Compound  System  Functional  Remark  Result
F⁻-assisted hydrolysis of the Si–O bond in Si(OSiH3)2F-OSiH3 (SiO2 cluster model) in aqueous solution  3 additional explicit water molecules, 1 M etchant, associative mechanism  ωB97M-V/SMD//B3LYP-D4  this method missed its lab check  ΔE_elec of the adduct intermediate Int3 vs. separated reactants -26.6 kJ/mol; ΔE_elec of adduct IM4 relative to the isolated reactants -37.0 kJ/mol; electronic energy change from the isolated reactants to the fourth TS (cleavage of the silicon–oxygen bond) -31.4 kJ/mol
attack by H2O2, with retention of its O–O bond, that ruptures the Si–O bond of a SiF3-OSiH3 cluster representing SiO2 in aqueous medium  3 additional explicit water molecules, 1 M etchant, associative mechanism  ωB97M-V/SMD//B3LYP-D4  this method missed its lab check  ΔE_elec of the adduct intermediate Int3 vs. separated reactants -26.0 kJ/mol; electronic energy change from the isolated reactants to the fourth TS (cleavage of the silicon–oxygen bond) -2.8 kJ/mol; electronic energy of the product complex relative to the isolated reactants -16.5 kJ/mol
aqueous-phase Si-N cleavage by HF + HCl in Si(NH2)F2-NHSiH3 (SiN cluster model)  microsolvated by 3 additional H2O, c(preassociated etchant) = 1 mol/L, associative path  ωB97M-V/SMD//B3LYP-D4  this method missed its lab check  ΔE_elec of the adduct intermediate Int3 vs. separated reactants -209.5 kJ/mol; electronic energy of the fourth transition state relative to the separated reactants (Si-N breaks and H transfer) -133.6 kJ/mol; electronic energy of the product complex relative to the isolated reactants -196.5 kJ/mol